r2SCAN gives the 11 non-hydroxyl O atoms (those within 4 Å of the defect) at interstitial H (charge -1; as a hydroxyl; nearest metals Ga at 2.6 Å, Ga at 2.7 Å, Zn at 2.8 Å, In at 2.9 Å and In at 3.0 Å) in low-density a-InGaZnO₄ (ρ = 5.53 g/cm³) (remark: not checked against measurements; a learned potential made the glass; metals trap two of the electrons, and in HSE06 such forms are almost never as stable as charge +1; includes a lasting rearrangement of the glass; without the cell's charged background, about 0.2 eV higher per unit of positive charge) a mean initial-state O 1s binding-energy shift (relative to the same atoms without the defect) of -0.20 eV. r2SCAN gives the 13 O atoms (those within 4 Å of the defect) at interstitial H (charge -1; as H on metal; nearest metals In at 1.8 Å, In at 2.1 Å, Ga at 2.9 Å, In at 3.0 Å and Ga at 3.4 Å) in amorphous oxide with a metal composition of In:Ga:Zn = 2:3:1 (remark: not checked against measurements; a learned potential made the glass; usually not the lowest form at this charge; without the cell's charged background, about 0.2 eV higher per unit of positive charge) a mean initial-state O 1s binding-energy shift (relative to the same atoms without the defect) of -0.25 eV.